Computed values

Calculations on B2H6 on hydroxylated bixbyite Y2O3(111) with 3.1 bridging OH per nm² (molecularly adsorbed at 0.52 per nm²) with r2SCAN+rVV10 (remark: at best metastable, as a reacted form is lower in r2SCAN+rVV10) yield a shortest adsorbate–surface H–Y distance of 2.76 Å and a largest Δr(B–H) upon adsorption of 0.015 Å.